Crystal	Case	Theory	Remark	Result
pair of neutral H and Os atoms in vacuum	lowest-energy electronic solution found, vs. two non-interacting atoms	scalar-relativistic PBE0	not checked against measurements; lacks spin-orbit coupling, which matters here	V(r = 0.45 Å) 179.5 eV; V(r = 0.5 Å) 131.4 eV; V(r = 0.6 Å) 72.40 eV; V(r = 0.7 Å) 40.87 eV; V(r = 0.8 Å) 23.05 eV; V(r = 0.9 Å) 12.52 eV
an isolated pair of neutral Zn and Ge atoms	lowest electronic state found, relative to the separate atoms	scalar-relativistic r2SCAN	not checked against measurements	V(r = 0.6 Å) 835.1 eV; V(r = 0.7 Å) 483.4 eV; V(r = 0.8 Å) 289.8 eV; V(r = 0.9 Å) 170.7 eV; V(r = 1 Å) 101.4 eV; V(r = 1.1 Å) 62.10 eV
pair of neutral Cu and Ru atoms in vacuum	lowest-energy electronic solution found, vs. two non-interacting atoms	scalar-relativistic LDA	not checked against measurements	V(r = 0.7 Å) 563.5 eV; V(r = 0.8 Å) 324.2 eV; V(r = 0.9 Å) 194.5 eV; V(r = 1 Å) 118.7 eV; V(r = 1.1 Å) 72.39 eV; V(r = 1.2 Å) 43.75 eV
pair of neutral Co and Te atoms in vacuum	lowest-energy electronic solution found, vs. two non-interacting atoms	scalar-relativistic LDA	not checked against measurements	V(r = 0.7 Å) 648.9 eV; V(r = 0.8 Å) 396.5 eV; V(r = 0.9 Å) 248.3 eV; V(r = 1 Å) 154.3 eV; V(r = 1.1 Å) 94.67 eV; V(r = 1.2 Å) 58.77 eV
pair of neutral Cu and Ge atoms in vacuum	lowest-energy electronic solution found, vs. two non-interacting atoms	scalar-relativistic MP2	not checked against measurements	V(r = 1.5 Å) 6.698 eV; V(r = 1.6 Å) 3.072 eV; V(r = 1.8 Å) -0.610 eV; V(r = 2 Å) -1.878 eV
pair of neutral Ru and Hg atoms in vacuum	lowest-energy electronic solution found, vs. two non-interacting atoms	scalar-relativistic Hartree-Fock	not checked against measurements	V(r = 0.9 Å) 449.6 eV; V(r = 1 Å) 280.3 eV; V(r = 1.1 Å) 180.5 eV; V(r = 1.2 Å) 119.4 eV; V(r = 1.3 Å) 80.61 eV; V(r = 1.4 Å) 55.24 eV
pair of neutral Zn and Ta atoms in vacuum	lowest-energy electronic solution found, vs. two non-interacting atoms	scalar-relativistic MP2	not checked against measurements	V(r = 0.8 Å) 427.4 eV; V(r = 0.9 Å) 254.2 eV
pair of neutral Sc and Re atoms in vacuum	lowest-energy electronic solution found, vs. two non-interacting atoms	scalar-relativistic r2SCAN	not checked against measurements; lacks spin-orbit coupling, which matters here	V(r = 1.6 Å) 2.760 eV; V(r = 1.8 Å) -1.149 eV; V(r = 2 Å) -2.507 eV
pair of neutral O and Mg atoms in vacuum	lowest-energy electronic solution found, vs. two non-interacting atoms	scalar-relativistic Hartree-Fock	not checked against measurements	V(r = 0.7 Å) 90.49 eV; V(r = 0.8 Å) 59.48 eV; V(r = 0.9 Å) 40.96 eV; V(r = 1 Å) 26.77 eV; V(r = 1.1 Å) 15.84 eV; V(r = 1.2 Å) 8.807 eV
an isolated pair of neutral Rb and Os atoms	lowest electronic state found, relative to the separate atoms	scalar-relativistic CCSD(T)	not checked against measurements	V(r = 0.5 Å) 3288.2 eV; V(r = 0.6 Å) 1729.9 eV; V(r = 0.7 Å) 988.6 eV; V(r = 0.8 Å) 596.7 eV; V(r = 0.9 Å) 368.3 eV; V(r = 1 Å) 230.5 eV
pair of neutral Br and Ir atoms in vacuum	lowest-energy electronic solution found, vs. two non-interacting atoms	scalar-relativistic LDA	not checked against measurements; lacks spin-orbit coupling, which matters here	V(r = 1.1 Å) 130.0 eV; V(r = 1.2 Å) 79.49 eV; V(r = 1.3 Å) 47.97 eV; V(r = 1.4 Å) 28.03 eV; V(r = 1.5 Å) 15.33 eV; V(r = 1.6 Å) 7.255 eV
pair of neutral Br and Y atoms in vacuum	lowest-energy electronic solution found, vs. two non-interacting atoms	scalar-relativistic Hartree-Fock	not checked against measurements	V(r = 1.3 Å) 60.14 eV; V(r = 1.4 Å) 41.98 eV; V(r = 1.5 Å) 28.14 eV; V(r = 1.6 Å) 18.38 eV; V(r = 1.8 Å) 6.529 eV; V(r = 2 Å) 0.576 eV
pair of neutral Si and Fe atoms in vacuum	lowest-energy electronic solution found, vs. two non-interacting atoms	scalar-relativistic PBE0	not checked against measurements	V(r = 0.2 Å) 6998.9 eV; V(r = 0.25 Å) 4475.7 eV; V(r = 0.3 Å) 2934.5 eV; V(r = 0.35 Å) 1980.0 eV; V(r = 0.4 Å) 1384.2 eV; V(r = 0.45 Å) 997.9 eV
pair of neutral Na and Zr atoms in vacuum	lowest-energy electronic solution found, vs. two non-interacting atoms	scalar-relativistic PBE0	not checked against measurements	V(r = 0.2 Å) 8350.0 eV; V(r = 0.25 Å) 5203.4 eV; V(r = 0.3 Å) 3393.0 eV; V(r = 0.35 Å) 2315.3 eV; V(r = 0.4 Å) 1648.4 eV; V(r = 0.45 Å) 1214.1 eV
pair of neutral Cl and Kr atoms in vacuum	lowest-energy electronic solution found, vs. two non-interacting atoms	scalar-relativistic PBE0	not checked against measurements	V(r = 1.8 Å) 6.109 eV; V(r = 2 Å) 2.795 eV; V(r = 2.2 Å) 1.181 eV; V(r = 2.4 Å) 0.441 eV; V(r = 2.6 Å) 0.130 eV; V(r = 2.8 Å) 0.013 eV
pair of neutral Cl and Ru atoms in vacuum	lowest-energy electronic solution found, vs. two non-interacting atoms	scalar-relativistic LDA	not checked against measurements	V(r = 0.25 Å) 8026.6 eV; V(r = 0.3 Å) 5305.2 eV; V(r = 0.35 Å) 3689.4 eV; V(r = 0.4 Å) 2573.5 eV; V(r = 0.45 Å) 1836.2 eV; V(r = 0.5 Å) 1347.9 eV